First-principles data

Crystal; Symmetry; Method; Remark; ΔE_mix vs. P-4m2 Sr2PtCd3Ga4 and P-4m2 Sr2PtCd3Al4 [meV/atom]
Sr4Pt2Cd6AlGa7; #121; PET-MAD-S 1.6 (machine-learned potential); doubtful: the cell and its end members may not have kept one structure; 3.248